## amorphous In-Ga-O with In:Ga = 1:1, O atom (bonded to 3 In and 1 Ga at 1.90 to 2.38 Å), defect-free, melt-quenched sample 8
r²SCAN with semicore states results
remark: such values missed their lab check; a learned potential made the glass
¹⁷O NMR quadrupolar coupling parameter C_Q: -3.90 MHz

## SiF<sub>3</sub>-SiH<sub>3</sub> + HO<sub>2</sub>⁻ reaction in water (Si–Si bond oxidation, silicon cluster model), 3 more waters included explicitly, 1 mol dm⁻³ etchant, oxidation proceeds stepwise
r²SCAN-D4/SMD//B3LYP-D4 results
remark: this method missed its lab check
ΔG(separated reactants → TS1) for Si-O formation with 2 H transfers at 25 °C: 28.8 kJ mol⁻¹
ΔG of the first intermediate (adduct) vs. separated reactants at 25 °C: -62.4 kJ mol⁻¹
Gibbs free energy change from the free reactants to the second transition state (formation of the Si–O bond and 3 hydrogen transfers) at 25 °C: -14.3 kJ mol⁻¹
ΔG(separated reactants → adduct Int2) at 25 °C: -39.1 kJ mol⁻¹
Gibbs free energy change for forming the third intermediate (adduct) from the isolated reactants at 25 °C: -59.6 kJ mol⁻¹

## Co interstitial in a-Zn<sub>2</sub>SiO<sub>4</sub>, charge state 0, averaged over the lowest-energy site in each cell
DFT (r2SCAN) results
remark: not checked against measurements; a learned potential made the glass; charge or spin leaves the guest in some cells
solution energy with bulk cobalt as the reference state: 1.15 eV
solution energy with a gas-phase Co atom as reference: -3.48 eV

## Co (cobalt) [P6<sub>3</sub>/mmc], freestanding [2-1-10]-oriented nanowire, 1.52 nm in diameter,, 43 atoms/cell
DFT (PBEsol) results
remark: this method missed its lab check on elements' work functions
work function: 4.79 eV

## Al<sub>3</sub>Sc (scandium trialuminide) [Pm-3m], Zr atom occupying a Sc lattice site, chemical-potential range limited by precipitation of the pure elements or by vacancies forming spontaneously, without other compounds as competing phases
DFT (r2SCAN) results
remark: not checked against measurements
solution energy of Zr under Al-rich conditions, relative to bulk Zr: -2.12 eV
solution energy of Zr under Sc-rich conditions, relative to bulk Zr: -0.15 eV

## Cl-covered Au(111) at a coverage of 1.1 Cl atoms/nm², starting from the clean surface, reaction HCl(g) → Cl(surface) + 1/2 H2(g), 0.87 nm² supercell
r²SCAN+rVV10 results
remark: this method missed its lab check
cumulative average reaction energy up to this coverage, starting from zero: -0.38 eV

## gaseous Nb(SiMe3)Cl4, name: tetrachloro(trimethylsilyl)niobium
binary-encounter-Bethe (BEB) theory on G0W0 levels//ωB97X-D3(BJ) results
remark: not checked against measurements
total ionisation cross section σ<sub>ion</sub> for 10 eV electrons: 0.172 Å²
total ionisation cross section σ<sub>ion</sub> for 12 eV electrons: 0.908 Å²
total ionisation cross section σ<sub>ion</sub> for 15 eV electrons: 4.78 Å²
total ionisation cross section σ<sub>ion</sub> for 20 eV electrons: 12.8 Å²
total ionisation cross section σ<sub>ion</sub> for 30 eV electrons: 23.1 Å²
total ionisation cross section σ<sub>ion</sub> for 50 eV electrons: 30.7 Å²

## corundum (aluminium oxide), Y atom occupying an Al lattice site next to a Zr atom occupying an Al lattice site, charge 0, spin 1/2, about C3 symmetry, nucleus: O with 3 Al at 1.83 to 1.98 Å and 1 Zr at 2.05 Å, 2.05 Å from the atom with the most spin, mean of 3 alike
PBEsol on HSE06 geometries results
a<sub>iso</sub>(¹⁷O): 0.50 MHz
A<sub>dip</sub>(¹⁷O) (A∥ = A<sub>iso</sub> + 2A_dip): -2.68 MHz
N↑ − N↓ in the atom's Voronoi cell: 0.031 electrons